{"formula": "CsMgAgTe2", "sg": "Cmme", "xc": "optPBE-vdW", "E_f [eV per atom]": -0.82}
{"formula": "FrNa2AsS4", "sg": "I-42m", "xc": "SCAN", "E_f [eV per atom]": -0.96}
{"formula": "Sr2RhZn", "sg": "R3m", "xc": "r²SCAN+rVV10+SOC", "E_f [eV per atom]": -0.34}
{"formula": "ordered ZnSe0.5Te0.5", "sg": "I-42d", "xc": "DFT-PBEsol", "E_f [eV per atom]": -0.52}